Formula  Case  Functional  Remark  Result
a-HfO2 (6.7 OH/nm²)  reaction [C4H9O3P]H* + Hf(NMe2)4 → [C4H9O3P]Hf(NMe2)3* + HNMe2 (Hf(NMe2)4 = tetrakis(dimethylamido)hafnium) at a full inhibitor layer of butylphosphonic acid (bound by BuPO3H2 + OH* → PC4H10O3* + H2O; 3.3 per nm²), less one molecule per cell,, 1.19 nm² supercell, gas pressure 10 Pa  transition-state theory on r2SCAN+rVV10  not checked against measurements; from a constrained structure, not a true saddle; one patch of a glass that a learned potential made; the top may be a constrained point on the way into the layer; the true top may be higher; with estimated vibrations  log10 of the pre-exponential factor for the reaction from the adsorbed state in s⁻¹ at 250 °C 8.6; log10 of the rate constant from the adsorbed state in s⁻¹ at 250 °C 3.7
InGaZnO4 quenched into the amorphous state at 3 K ps⁻¹  Ga atom (bonded to 4 O; 2.83 Å from the defect) at interstitial H (charge -1; as H on metal; nearest metals In at 1.8 Å, Ga at 2.1 Å, Ga at 2.6 Å, Ga at 2.8 Å and Ga at 2.8 Å)  DFT (r2SCAN)  not checked against measurements; a learned potential made the glass; usually not the lowest form at this charge; includes a lasting rearrangement of the glass; without the cell's charged background, about 0.2 eV higher per unit of positive charge; with the core hole its sign may differ  initial-state Ga 1s core-level shift (CLS) from the mean Ga binding energy in the defect-free film -0.28 eV; initial-state Ga 1s core-level binding energy shift relative to the same atom in the defect-free structure 0.00 eV
tetragonal (P42/nmc) Hf0.5Zr0.5O2 with Mg on 3.12% of the cation sites and compensating vacancies on 1.56% of the O sites  clamped to the polar phase's (111) plane at -1% biaxial strain, in its own lowest orientation, one quasi-random Zr16Hf15MgO63 cell  r2SCAN+rVV10  the tetragonal cell is distorted, and is tetragonal only on average  effective coordination of O atoms 3.4; average bond length of O 2.138 angstrom
SiCl4 adsorbed on bare rutile TiO2(110)  coverage 0.87 per nm², intact  r2SCAN+rVV10  not checked against measurements; depends on the slab's thickness; at best metastable, as a reacted form is lower in r2SCAN+rVV10  adsorption energy (negative if bound) -0.73 eV